First-principles data

r2SCAN+rVV10 run on Y5SnSe4 (space group I4/m) finished: ΔHf = -1.84 eV atom⁻¹
r2SCAN+rVV10 run on NdTa2O6F (space group Imma, no. 74) finished: ΔHf = -3.43 eV atom⁻¹
r2SCAN run on Mn6N (space group C2/m) finished: ΔHf = -0.21 eV atom⁻¹
r2SCAN+rVV10 run on InSn2S4 (space group P21/m) finished: ΔHf = -0.56 eV atom⁻¹
r2SCAN run on InAlSe2 (space group I4/mcm) finished: ΔHf = -0.80 eV atom⁻¹
r2SCAN run on CuPdTe4 (space group P2/m) finished: ΔHf = -0.17 eV atom⁻¹
r2SCAN+rVV10 run on Na2HgSiTe4 (space group I-4, no. 82) finished: ΔHf = -0.49 eV atom⁻¹
r2SCANh run on SrMn2P2 (space group I4/mmm, no. 139) finished: ΔHf = -1.01 eV atom⁻¹
r2SCAN run on Mn3Fe2 (space group R-3m, no. 166) finished: ΔHf = 0.16 eV atom⁻¹
r2SCAN+D4 run on Bi4SiSe7 (space group P-3m1, no. 164) finished: ΔHf = -0.33 eV atom⁻¹
r2SCAN+rVV10 run on BiTiO3Br (space group C2/m, no. 12) finished: ΔHf = -2.29 eV atom⁻¹
r2SCAN run on Zn18W17MoN36 (space group P-6m2, no. 187) finished: ΔHf = -0.41 eV atom⁻¹